DFT results

1. Hg4Hf5N4 (space group R-3m): r2SCAN meta-GGA density 14.25 g/cm³, energy above competing phases 67 meV/atom, cohesive energy 5.21 eV/atom, states at Fermi level 0.45 per eV per atom
2. Ca<sub>2</sub>Cu(PO<sub>4</sub>)<sub>2</sub> (space group C2/m, #12): r²SCAN+U+rVV10 density 3.37 g/cm³, energy above competing phases 13 meV/atom
3. LiF (space group P6<sub>3</sub>/mmc, #194): r2SCAN meta-GGA density 2.65 g/cm³, cohesive energy 4.34 eV/atom [observed: LiF (Fm-3m): density 2650 kg/m³, or 2.65 g/cm³ (298 K), cohesive energy 199 kcal/mol]
4. Zr<sub>4</sub>Mo<sub>3</sub>C<sub>2</sub>N<sub>2</sub> (space group I4/mmm, #139): r2SCAN meta-GGA density 7.85 g/cm³, energy above competing phases 58 meV/atom, cohesive energy 6.92 eV/atom, states at Fermi level 0.31 per eV per atom
5. W3Ru3C (space group Fd-3m): r2SCAN meta-GGA density 15.29 g/cm³, energy above competing phases 217 meV/atom, cohesive energy 7.06 eV/atom, states at Fermi level 0.60 per eV per atom
6. KGaW<sub>6</sub>Te<sub>6</sub> (space group P-6, #174): r2SCAN meta-GGA density 8.90 g/cm³, energy above competing phases 86 meV/atom, cohesive energy 4.86 eV/atom
7. LaPt<sub>3</sub>Be<sub>2</sub> (space group P6/mmm, #191): r2SCAN meta-GGA density 13.14 g/cm³, cohesive energy 5.78 eV/atom, states at Fermi level 0.301 per eV per atom
8. TlPa<sub>2</sub>O<sub>6</sub> (space group P-3m1, #164): r²SCAN+rVV10 density 9.85 g/cm³, energy above competing phases 46 meV/atom, cohesive energy 6.85 eV/atom
9. LaPtIn<sub>2</sub> (space group Cmcm, #63): r2SCAN meta-GGA density 9.84 g/cm³, energy above competing phases 4 meV/atom, cohesive energy 4.50 eV/atom, states at Fermi level 0.67 per eV per atom
10. CdCoO<sub>3</sub> (space group Pnma, #62): r2SCAN meta-GGA density 6.94 g/cm³, energy above competing phases 146 meV/atom, cohesive energy 3.92 eV/atom
11. Tl<sub>4</sub>TiO<sub>4</sub> (space group I-4, #82): r²SCAN+rVV10 density 8.65 g/cm³, energy above competing phases 35 meV/atom, cohesive energy 4.44 eV/atom
12. NiTi<sub>7</sub>O<sub>16</sub> (space group P-1, #2): r2SCAN meta-GGA density 4.49 g/cm³, energy above competing phases 42 meV/atom, cohesive energy 6.43 eV/atom
13. Ti2Cu2P3 (space group R-3m): r2SCAN meta-GGA density 5.12 g/cm³, energy above competing phases 42 meV/atom, cohesive energy 4.67 eV/atom, states at Fermi level 0.42 per eV per atom
14. Cs<sub>6</sub>RbSiAs<sub>7</sub>S<sub>15</sub> (space group P1, #1): r2SCAN meta-GGA density 3.19 g/cm³, energy above competing phases 41 meV/atom, cohesive energy 3.25 eV/atom
15. Li47TcO23N (space group Pm): r2SCAN meta-GGA density 2.34 g/cm³, energy above competing phases 177 meV/atom, cohesive energy 3.83 eV/atom
16. TaMoBC (space group Cmcm): r2SCAN meta-GGA density 11.61 g/cm³, energy above competing phases -50 meV/atom, cohesive energy 7.50 eV/atom, states at Fermi level 0.21 per eV per atom